1. ScAgZn6 (P4/mmm): r2SCAN D(E) averaged from about 0.2 eV below to about 0.2 eV above EF 0.272 states/eV per atom